Calculations on orthorhombic HgSnSCl2 in Cmcm, No. 63 with r2SCAN meta-GGA yield a D_calc of 5.50 g/cc, an energy relative to competing phases of 24 meV per atom and a cohesion energy of 2.61 eV/atom.

With r2SCAN+rVV10, we obtain for hexagonal CsNd3Te4 (cesium neodymium telluride) in P6_3/mmc, No. 194 a D_calc of 6.20 g/cc, an energy relative to competing phases of 0 meV per atom and a DOS at the Fermi level of 0.42 per eV per atom.

With r2SCAN meta-GGA, we obtain for NaSr7Ir4Nb4O24 in R3 a D_calc of 7.18 g/cc, an energy relative to competing phases of 8 meV per atom, a cohesion energy of 5.94 eV/atom and a DOS at the Fermi level of 0.28 per eV per atom.

Calculations on Nb6O in Fddd with GGA-PBEsol yield a D_calc of 8.50 g/cc, an energy relative to competing phases of 30 meV per atom and a DOS at the Fermi level of 0.62 per eV per atom.

With r2SCAN meta-GGA, we obtain for NbVC in P3m1 a D_calc of 6.90 g/cc, an energy relative to competing phases of 74 meV per atom, a cohesion energy of 6.75 eV/atom and a DOS at the Fermi level of 0.32 per eV per atom.

Calculations on Fe2TiSi in Fm-3m with r2SCAN meta-GGA yield a D_calc of 6.93 g/cc, an energy relative to competing phases of -37 meV per atom and a cohesion energy of 5.20 eV/atom.

With r2SCAN+U, we obtain for NZP-type SrTi4(PO4)6 a D_calc of 3.11 g/cc and an energy relative to competing phases of -17 meV per atom.

With r2SCAN meta-GGA, we obtain for tetragonal KGaPo2 in I4/mcm, No. 140 a D_calc of 6.25 g/cc, an energy relative to competing phases of -43 meV per atom and a cohesion energy of 2.67 eV/atom.